Computed values

r2SCAN gives a (100)-oriented surface of CuNb2O6 (space group No. 2) (14.6 Å thin film) (remark: not the ground state) an IP of 6.22 eV. rMS-RPBEl gives a (100)-oriented surface of YTaO4 (space group No. 109) (10.4 Å thin film) an IP of 6.44 eV.